Calculated properties

formula	case	functional	remark	in-plane (⊥ c) lattice thermal conductivity at 300 K [W/(m·K)]	phonon thermal conductivity parallel to the c-axis at T = 300 K [W/(m·K)]
4H-SiC	Re_C center, 4H polytype, C k site, charge state +3, Re relaxed off-site, free-carrier scattering neglected, defect concentration 1×10²⁰ cm⁻³	r2SCAN + T-matrix and Boltzmann transport	this method missed its lab check on dopants that give free carriers; the defect's scattering is probably a little low	100	93.2